When the (10-10) face of Mn6Ge2P in P-62m (10.9 Å thin film) is calculated with PBEsol+DMFT, the maximum dynamically screened moment of a d shell in the paramagnetic state is 3.510 μB and the largest equal-time local magnetic moment of any d shell is 3.657 μB.